Simulation summary

| Crystal | Symmetry | Theory | Remark | Mixing energy relative to TaCo2 and TaNi2 in the Fd-3m structure [meV per atom] |
|---|---|---|---|---|
| TaCoNi | Imma | DFT (r2SCAN) | doubtful: the cell and its end members may not have kept one structure | 15.25 |